According to r2SCAN+rVV10, an I atom (bonded to Ti, and to 2 Ni of the surface) of intact adsorbed TiI4 on bare, unpassivated NiSi(010) (space group No. 62, Pnma setting, b shortest) (adsorbed at a surface density of 0.89 × 10¹⁴ per cm²) (remark: the thin slab distorts; the surface is metastable, as it has a lower form; partly dissociated, with a bond stretched by over 18%; at best metastable, as a reacted form is lower) has an iodine–titanium bond length of 3.12 Å, a shortest I–Ni_surf bond distance of 2.66 Å, a longest adsorbate–surface I–Ni bond of 2.70 Å and a height z (z = 0 at the top heavy atom of the adsorbate-free surface) of 2.4 Å.